First-principles data

r2SCAN+U run on MgMnP2O7 [P-1] finished: mean Bader charge (Mg) = 1.79 e, mean Bader charge (Mn) = 1.61 e, mean Bader charge (P) = 3.90 e, mean Bader charge (O) = -1.60 e
r²SCAN run on Ca6Ag5Sb [Immm] finished: mean Bader charge (Ca) = 1.35 e, mean Bader charge (Ag) = -1.26 e, mean Bader charge (Sb) = -1.81 e
r²SCAN run on Sc3Rh4 [R-3] finished: mean Bader charge (Sc) = 1.57 e, mean Bader charge (Rh) = -1.18 e
r²SCAN run on Sc4SiTeSe2 [P2/m] finished: mean Bader charge (Sc) = 1.59 e, mean Bader charge (Si) = -2.02 e, mean Bader charge (Te) = -1.36 e, mean Bader charge (Se) = -1.49 e